DFT results

According to LDA on r2SCAN+rVV10 geometries, a substrate-free HfO₂ film 6 cation layers thick, cut parallel to the (-111) plane of the monoclinic P21/c crystal (Hf-site Ba doping in the second metal layer, 1 Ba and 1 vacant O site per 44 Å² of film, uncapped) (remark: the same calculation in r2SCAN+rVV10 missed its lab check) has a segregation energy from the film's middle (negative if favorable) of -0.460 eV per Ba.